DFT results

- CdGaAlSTeSe2 in P1, #1: PET-MAD-S 1.6+D3(BJ) (machine-learned potential) ΔHf -0.81 eV atom⁻¹
- Ba2SrMgS4 in P2/m: r²SCAN+SOC ΔHf -2.14 eV atom⁻¹
- Mg2CoSn in P63/mmc: HSE ΔHf 0.05 eV atom⁻¹
- Ti3C2Si in P63/mmc, #194: SevenNet-0 (machine-learned potential) ΔHf -0.91 eV atom⁻¹